Calculated properties

Q: What does HSE06 give for GeO (P4/nmm, No. 129)?
A: The calculated least direct gap is 2.79 eV and the density is 5.16 g/cm³.